First-principles data

NiIr₂O₆ [No. 136] | r2SCAN | volume 10.3 Å³ per atom
MnFeSi₂ [No. 4], (201) face | r2SCAN | surface energy 1.88 J/m²
HP-Bi₂O₃ [No. 159] | r2SCAN+rVV10 | calculated band gap 2.04 eV; vs measured: Bi2O3 (α, monoclinic, P21/c): band gap = 2.8 eV
HfZrIr₂Sb₂ [No. 115] | r2SCAN | calculated least direct gap 1.68 eV
Cu₂HgZn₂ [No. 139] | r2SCAN+rVV10 | shear modulus 33 GPa | Young's modulus 90 GPa
SnAs [No. 194] | r2SCAN | formation energy 0.00 eV per atom
BeAl₂O₄ [No. 148], (0001) face | r2SCAN | surface energy 1.57 J/m²
Cs₅SnSbP₂ [No. 62], temperature: 300 | Boltzmann equation in r2SCAN+rVV10 | mean lattice thermal conductivity in r2SCAN with dispersion forces at 300 K 0.29 W/(m K) | lattice thermal conductivity in its worst direction at 300 K by the Boltzmann equation in r2SCAN 0.25 W/(m K) | ratio of the best direction's lattice thermal conductivity to the worst's at 300 K by the Boltzmann equation in r2SCAN 1.27 | mean width of the phonons, as a share of their frequency, at 300 K by the Boltzmann equation in r2SCAN 5.83 % | share of the lattice thermal conductivity that is tunnelling between modes at 300 K by the Boltzmann equation in r2SCAN 45.49 %
SnO [No. 159] | TASK | calculated excess of the least direct gap over the band gap in TASK 0.00 eV
Li₅Ir₄F [No. 194] | r2SCAN+rVV10 | formation energy -0.78 eV per atom
Ti₂Co₂SnTe [No. 115], (110) face, spin polarisation off | r2SCAN+rVV10 | surface energy 2.31 J/m²
ScAlTeO6 [P42nm] | r2SCAN | shear modulus 114 GPa | Young's modulus 290 GPa